When ZrV₂S₄Se₂ (P3̄m1, no. 164) (biaxial ε_∥ = -1.5%, (0001) plane) is calculated with rVV10 (remark: without LO-TO splitting), the highest-frequency Γ mode without LO–TO splitting is 371 cm-1. When antiperovskite Mg₃NSb is calculated with PBEsol on HSE06 bands + SOC, the μ_n (directional avg., T = 300 K) is 425.6 cm2/V·s, the electron mobility μ_n (avg. in strained plane, T = 300 K) is 425.6 cm2/V·s, the electron mobility μ_⊥ (perpendicular to the strained plane, T = 300 K) is 425.6 cm2/V·s, the directionally averaged hole mobility at room temperature is 226.6 cm2/V·s, the 300 K average hole mobility in the plane of the applied strain is 226.6 cm2/V·s and the hole mobility perpendicular to the strained plane at room temperature is 226.6 cm2/V·s. We ran PET-OMAD-S (machine-learned potential) on SnCd4Se5 (I-4) and found that its elastic stiffness coefficient c44 is 4.84 GPa, its isotropic Poisson ratio (VRH) is 0.449, its longitudinal wave velocity of the polycrystalline aggregate is 3.189 km/s, its polycrystalline transverse sound velocity is 0.970 km/s and its Debye temperature from elastic constants is 106.2 K. When Ga8Sb7P (F-43m) is calculated with PET-OMAD-S+D3(BJ) (machine-learned potential), the V/N is 26.4 Å³/atom.